Simulation summary

PBEsol run on MgCuP (P4/nmm) finished: E_f = -0.45 eV/atom
HSE06 run on Al2 Au2 In1 Ni1 Ti3 (Amm2) finished: E_f = -0.47 eV/atom